Simulation summary

Calculations on a surface Mo atom (bonded to 10 Mo, and to Cl of the adsorbate; level with the adsorbate-free surface's top heavy atom; one of 6 alike) beside reacted SiMeCl3 (split into CH3Si (on Mo) and 3 × Cl (on Mo)) on bare Mo(110) slab (at a coverage of 0.89/nm²) with r2SCAN on r2SCAN+rVV10 geometries (remark: other products may be lower) yield a ground-state Bader charge of Mo of 0.12 e, a Bader atomic charge q(Mo) in the core-hole final state, hole charge counted of -0.31 e and a max–min spread in initial-state Mo 3d5/2 chemical shifts among like atoms of 0.08 eV.